Calculations on LiPaPN (P4/nmm) with hybrid DFT (HSE06) yield a calculated band gap of 0.5 eV.
Calculations on In2H2Te2SO11 (#15) with hybrid DFT (HSE06) yield a calculated band gap of 5.1 eV.